First-principles data

Task: estimate the r²SCAN result for CaPdIn2 in Cmcm.
Answer: shortest Pd–In bond length 2.77 angstrom and shortest Ca–Pd bond length 2.94 angstrom

Task: estimate the r2SCAN+rVV10 result for PbSe3 in No. 11.
Answer: second-order elastic constant C11 70.4 GPa, second-order elastic constant C12 4.6 GPa, second-order elastic constant C13 2.2 GPa, second-order elastic constant C22 47.3 GPa, second-order elastic constant C23 18.9 GPa and second-order elastic constant C33 25.1 GPa